DFT results

Sn substituting for Al at the Σ3 (112)[1-10] symmetric tilt grain boundary in IrAl with the CsCl structure (one solute atom per 0.88 nm²) was studied in RPBE (remark: not checked against measurements), where its solute-induced change in the work of separation per solute atom in the Rice-Wang model, lowest-energy site on either fracture surface (negative = embrittling) equals -2.15 eV.
Within RPBE, Co substituting for Al at the Σ7 (321)[-111] symmetric tilt grain boundary in CsCl-type RuAl (one solute atom per 1.00 nm²) (remark: not checked against measurements) is found to have a Rice-Wang ΔW_sep per solute, no solute migration to a better surface site after cleavage (< 0 embrittling) of 0.24 eV.
interstitial B at the coincidence interface of Al3Sc(111) with N-terminated TiN(111) (one solute atom per 0.87 nm², matched at 1:4 surface cells, rotated by 0°, TiN strained by -3.4% and -3.4%) was studied in DFT-PBEsol (remark: the same calculation in r2SCAN missed its lab check; an idealized interface, with no sites tried inside the TiN; the conductor would break within itself first), where its Rice-Wang change in work of separation per solute atom, solute on the Al3Sc fracture surface (negative if embrittling) equals -0.78 eV.
Within DFT (r2SCAN), Sn substituting for Co at the coincidence interface of Si-terminated CoSi2(111) with β-Si3N4(0001) (one solute atom per 0.49 nm², matched at 4:1 surface cells, rotated by 0°, Si3N4 strained by -1.2% and -1.2%) (remark: this method missed its lab check; an idealized interface, with no sites tried inside the Si3N4; depends on the coverage, as the cell is narrow; the fracture surfaces are metastable) is found to have a Rice-Wang change in work of separation per solute atom, solute on the CoSi2 fracture surface (negative if embrittling) of -1.35 eV and a ΔW_sep (solute on the CoSi2 fracture surface) of -0.44 J/m2.
Within RPBE, tin at the [1-10] tilt Σ3 (111) symmetric coincidence-site-lattice grain boundary in BCC W (one solute atom per 0.70 nm²) (remark: only its sign in r2SCAN was checked against measurements) is found to have a Rice-Wang ΔW_sep per solute, no solute migration to a better surface site after cleavage (< 0 embrittling) of -1.84 eV.
Within DFT-PBEsol, germanium at the coincidence-lattice interface of ruthenium (0001) with the nitrogen-terminated (111) face of TiN (one solute atom per 1.01 nm², matched at 16:13 surface cells, rotated by 13.9°, TiN strained by 0.3% and 0.3%) (remark: the same calculation in r2SCAN missed its lab check; an idealized interface, with no sites tried inside the TiN) is found to have a Rice-Wang ΔW_sep per solute, solute retained on the cleaved Ru surface (< 0 embrittling) of -1.31 eV.
Si substituting for Al at the coincidence interface of NiAl(110) with N-terminated wurtzite AlN(000-1) (one solute atom per 0.93 nm², matched at 8:11 surface cells, rotated by 12.4°, AlN strained by 3.7% and -2.7%) was studied in DFT (r2SCAN) (remark: this method missed its lab check; an idealized interface, with no sites tried inside the AlN; the conductor would break within itself first), where its Rice-Wang change in work of separation per solute atom, solute on the NiAl fracture surface (negative if embrittling) equals -0.11 eV and its ΔW_sep (solute on the NiAl fracture surface) equals -0.02 J/m2.
tantalum at a Σ = 17 (410)[001] symmetrical tilt boundary in an fcc copper bicrystal (one solute atom per 0.79 nm²) was studied in DFT (r2SCAN) (remark: only its sign was checked against measurements), where its solute-induced change in the work of separation per solute atom in the Rice-Wang model, lowest-energy site on either fracture surface (negative = embrittling) equals 0.68 eV and its change in ideal work of separation per area, solute in its most stable free-surface site on either side equals 0.14 J/m2.
Pd at the coincidence interface of Mo(110) with bcc Ta(110) (one solute atom per 0.63 nm², matched at 9:8 surface cells, rotated by 19.5°, Ta strained by 1.1% and 1.1%) was studied in RPBE (remark: the same calculation in r2SCAN missed its lab check; an idealized interface, with no sites tried inside the Ta; an atom of the conductor has entered the other material), where its Rice-Wang ΔW_sep per solute, solute retained on the cleaved Ta surface (< 0 embrittling) equals -1.99 eV.
Within DFT (r2SCAN), Ni substituting for Si at the coincidence interface of tetragonal MoSi2(110) with Ti-terminated TiN(111) (one solute atom per 0.71 nm², matched at 4:9 surface cells, rotated by 0.1°, TiN strained by 0.9% and 0.6%) (remark: this method missed its lab check; an idealized interface, with no sites tried inside the TiN; the conductor would break within itself first) is found to have a Rice-Wang change in work of separation per solute atom, solute on the TiN fracture surface (negative if embrittling) of 0.60 eV and a ΔW_sep (solute on the TiN fracture surface) of 0.14 J/m2.
Pd at the (11-21)[1-100] symmetric tilt grain boundary in hcp Ru (one solute atom per 0.84 nm²) was studied in DFT-PBEsol (remark: only its sign in r2SCAN was checked against measurements), where its Rice-Wang ΔW_sep per solute, no solute migration to a better surface site after cleavage (< 0 embrittling) equals -1.13 eV.
Within DFT (r2SCAN), interstitial N at the coincidence interface of Si-terminated CoSi2(111) with N-terminated wurtzite AlN(000-1) (one solute atom per 1.10 nm², matched at 9:13 surface cells, rotated by 13.9°, AlN strained by 0.7% and 0.7%) (remark: this method missed its lab check; an idealized interface, with no sites tried inside the AlN; the conductor would break within itself first) is found to have a Rice-Wang change in work of separation per solute atom, solute on the CoSi2 fracture surface (negative if embrittling) of 1.04 eV.